compound  space group  system  functional  remark  magnetic moment per atom [Bohr magnetons per atom]
VMgN2  R-3m  magnetic moments reversed on every other (11-20) plane  HISS  -  0.00
Co2Ni2GeSi  P4/mmm  on the lattice of Ni2Pd2GeSi  TASK  -  0.28
VBaS3  Pm-3m  -  rev-vdW-DF2  doubtful  0.06
BaCu3O4  Cmmm  +2.25% uniaxial strain along [001]  r2SCAN  doubtful  0.12
MoVSnS6  P3m1  at a pressure of 2 GPa  rev-vdW-DF2  -  0.11
Ag2Pt9Cr  P4/mmm  magnetic moments reversed on every other (110) plane  r2SCAN  -  0.00
Fe2CuAuO4  P-6m2  (0001) biaxial strain, ε_∥ = +2.4%, ε_⊥ = 0  LAK  -  1.25
MnPtSrGe2  I-4m2  -  MN15-L  -  0.79
Cr2NiScO6  R3  -  r2SCAN  -  0.30
Sr2ZrIrO6  C2/m  -  BEEF-vdW  -  0.10
Co7W  I4/mmm  -  r2SCAN  -  1.24
InNi2U2  P4/mbm  (001) biaxial strain, ε_∥ = +2.4%, ε_⊥ = 0  PBEsol  -  0.48
In2MoNaF6  P4/mmm  ordered P4/mmm structure with 33% unlike-atom pairs  PBEsol  -  0.30
NiCo6In  P4/mmm  -  PBEsol  -  1.19
TiMoZrHfO8  P222  uniaxial strain ∥ [010]: +1.6%  mTASK  -  0.17
CuPtCo4  P-6  -  vdW-DF2  -  1.14
Pb2Al6Mn  P-62m  -  HSE06  -  0.22
PdFe5Pt2  Imm2  constrained to the Mn2Fe5Pd lattice  HISS  -  1.97
CuPt4NiCo4  Cm  at a pressure of 1.5 GPa  HSE12s  -  1.09
MnGeF4  R-3m  -  LDA+U  -  0.83
MnB4  Pnnm  +1.5% [001] uniaxial strain, lateral dimensions fixed  r2SCAN  -  0.14
Co2MgCa2  Immm  -  r2SCAN+SOC  -  0.34
IrCo6Ni5  Cmmm  +3% uniaxial strain along [001]  PBEsol  -  1.15
GdY2Ag3In3  Amm2  -  PBEsol  -  0.79
IrCo3Fe2Ti6  I4mm  -4.5% (110) biaxial strain  rev-vdW-DF2  -  0.03
PrSCl  P4/nmm  -  LC-ωPBE  -  0.67
Ni12Pt3Fe  P4/mmm  constrained to the FeCo3Ni12 lattice  r2SCAN  -  0.78
Hf2TiVO8  Pmm2  -  PBEsol  -  0.08
Mn3CoFe2  P2/m  at a pressure of 4 GPa  HSE12s  -  0.00
MnS6F2  C2/m  magnetic moments reversed on every other (001) plane  HSE06  -  0.00
CuP2VS6  P2/c  -  BEEF-vdW  not the ground state  0.20
FeSiAl  I4mm  -  PBEsol+SOC  -  0.30